DFT results

At the HISS + one-dimensional multiphonon theory with HSE06 coupling level, Ti at the Hf position (Ti<sub>Hf</sub>) in ordered Hf<sub>0.5</sub>Zr<sub>0.5</sub>O<sub>2</sub> in #7 (net spin 0 μB at charge 0 and 1 μB at charge -1) (remark: such values missed their lab check badly, and real capture can be far faster) shows a direct multiphonon capture cross-section at 300 K (electron capture at charge 0) of 1.7e-18 cm².

According to DD-r2SCAN + one-dimensional multiphonon theory with HSE06 coupling, the Ca-Mn pair (Ca<sub>Ga</sub>–Mn<sub>Ga</sub>) in gallium nitride (net spin 3 μB at charge 0 and 4 μB at charge -1) (remark: such values missed their lab check badly, and real capture can be far faster) has a direct multiphonon capture cross-section at 300 K (electron capture at charge 0) of 7.7e-22 cm².

According to HSE06 + one-dimensional multiphonon theory, S on C's site next to interstitial C in 4H-SiC in P63mc (on the hexagonal site of C, net spin 1 μB at charge +1 and 0 μB at charge 0, in a metastable form at charge +1) (remark: it has rearranged away from the named sites; such values missed their lab check badly, and real capture can be far faster) has a direct multiphonon capture cross-section at 300 K (hole capture at charge 0) of 5.8e-16 cm², a direct multiphonon capture cross-section at 150 K (hole capture at charge 0) of 7.3e-16 cm², a direct multiphonon capture cross-section at 450 K (hole capture at charge 0) of 5.4e-16 cm², a direct multiphonon capture coefficient at 300 K (hole capture at charge 0) of 5.3e-09 cm³/s and an activation energy of the capture cross-section near 300 K (hole capture at charge 0) of -0.01 eV.

At the HSE06 + one-dimensional multiphonon theory level, Si on Ga's site next to a vacancy of In in InGaZnO4 in P2/m (with its cations ordered, on the In site with 6 O neighbours at a mean 2.19 Å, net spin 2 μB at charge 0 and 1 μB at charge -1) (remark: one charge is never the lowest (negative U); the same atoms are lower as another defect; the carrier changes its orbital on the way; from an extrapolated curve; near or past the s-wave limit, so it only shows fast capture; such values missed their lab check badly, and real capture can be far faster) shows a direct multiphonon capture cross-section at 300 K (hole capture at charge -1) of 1.6e-13 cm², a direct multiphonon capture cross-section at 150 K (hole capture at charge -1) of 3.8e-13 cm², a direct multiphonon capture cross-section at 450 K (hole capture at charge -1) of 9.5e-14 cm², a direct multiphonon capture coefficient at 300 K (hole capture at charge -1) of 1.3e-06 cm³/s and an activation energy of the capture cross-section near 300 K (hole capture at charge -1) of -0.03 eV.

At the HSE06 + one-dimensional multiphonon theory level, Se at the O position (Se<sub>O</sub>) in bixbyite indium oxide in #206 (net spin 0 μB at charge +2 and 1 μB at charge +1) (remark: one charge is never the lowest (negative U); from an extrapolated curve; other routes probably dominate; such values missed their lab check badly, and real capture can be far faster) shows a direct multiphonon capture cross-section at 300 K (electron capture at charge +2) of 4e-19 cm², a direct multiphonon capture cross-section at 150 K (electron capture at charge +2) of 9.5e-21 cm², a direct multiphonon capture cross-section at 450 K (electron capture at charge +2) of 1.8e-18 cm², a direct multiphonon capture coefficient at 300 K (electron capture at charge +2) of 1e-11 cm³/s and an activation energy of the capture cross-section near 300 K (electron capture at charge +2) of 0.12 eV.

At the DD-r2SCAN + one-dimensional multiphonon theory with HSE06 coupling level, Bi at the Ga position (Bi<sub>Ga</sub>) in gallium arsenide (net spin 0 μB at charge +2 and 1 μB at charge +1) (remark: other routes probably dominate; depends on where the coupling is taken; such values missed their lab check badly, and real capture can be far faster) shows a direct multiphonon capture cross-section at 300 K (hole capture at charge +1) of 7.7e-19 cm².

At the r2SCAN + one-dimensional multiphonon theory with HSE06 coupling level, As at the Ga position (As<sub>Ga</sub>) in beta-gallium oxide (on the Ga site with 6 O neighbours at a mean 2.00 Å, net spin 1 μB at charge +1 and 0 μB at charge 0, in a metastable form at charge +1) (remark: one charge is never the lowest (negative U); from an extrapolated curve; near or past the s-wave limit, so it only shows fast capture; such values missed their lab check badly, and real capture can be far faster) shows a direct multiphonon capture cross-section at 300 K (electron capture at charge +1) of 9.6e-13 cm².